First-principles data

Task: estimate the DFT-r2SCAN result for trigonal Pd-Pt-Ga compound PdPtGa$_{2}$ (space group P$\bar{3}$m1).
Answer: formation enthalpy -0.62 eV/atom

Q: What does DFT-PBEsol give for tetragonal Fe-Co-Ni compound Fe$_{4}$CoNi$_{5}$ (space group P4/m)?
A: The electron-phonon resistivity at 300 K along the direction of highest conductivity is 2.19 μΩ-cm, the mean spin polarization of the phonon-limited electrical conductivity is 91 %, the magnitude of the mean phonon-limited current spin polarization is 91 % and the phonon-limited current spin polarization P, maximized over direction is 93 %.

Task: estimate the r²SCAN+rVV10 result for trigonal InMg$_{2}$PSe$_{2}$ (space group P3m1).
Answer: ρ 3.75 g/cm3, E$_{compound}$ − E$_{competing}$ phases 55 meV/atom and energy of cohesion 3.58 eV/atom

Q: What does r²SCAN's bands fitted to HSE06's (with spin-orbit coupling) give for monoclinic Co$_{5}$Ge$_{5}$Li$_{3}$Ta$_{2}$Ti$_{3}$ (space group C2)?
A: The band gap (+) or band overlap (−) of the band structure used, in HSE06 with SOC is 1.67 eV.

When MgTe (phase not stated) is measured, the zone-centre TO phonon is 235 cm⁻¹ (300 K, Raman spectroscopy).
Task: estimate the r²SCANh result for cubic MgTe (magnesium telluride) (space group Fm$\bar{3}$m) (remark: without LO-TO splitting).
Answer: ω$_{max}$(Γ) 142 cm⁻¹

Task: estimate the a learned potential, at 300 K with vibrations, on a structure that the potential relaxed and DFT didn't result for rhombohedral Ir$_{2}$Si$_{3}$Te$_{3}$ (space group R$\bar{3}$).
Answer: volume at 300 K from a machine-learned potential including vibrational effects 21.26 Å3/atom

Q: What does Boltzmann equation in PET-MAD, on a structure that the potential relaxed and DFT didn't give for YBO3 (space group R-3c) (temperature: 300)?
A: The wave-like tunneling fraction of κ$_{L}$ at 300 K from the Boltzmann transport equation with a machine learning potential is 5.49 %, the τ$_{4ph}$⁻¹/τ$_{tot}$⁻¹ for heat-carrying phonons at T = 300 K (machine-learned potential, Boltzmann equation) is 7.2 %, the MFP below which phonons contribute 50% of κ$_{lat}$ at 300 K (ML potential, BTE) is 15.3 nm, the phonon thermal conductivity along a at 300 K from the BTE with MLIP force constants is 6.66 W m-1 K-1, the lattice thermal conductivity along the b axis at 300 K from the Boltzmann transport equation with a machine-learning potential is 6.66 W m-1 K-1 and the κ$_{ph}$ ∥ c (300 K, BTE, ML potential) is 7.31 W m-1 K-1.

Q: What does DFT-PBEsol give for rhombohedral Hf$_{3}$Be$_{4}$C$_{5}$ (hafnium beryllium carbide) (space group R$\bar{3}$m)?
A: The ρ is 9.14 g/cm3, the E$_{compound}$ − E$_{competing}$ phases is 37 meV/atom and the D(E$_{F}$) is 0.09 per eV per atom.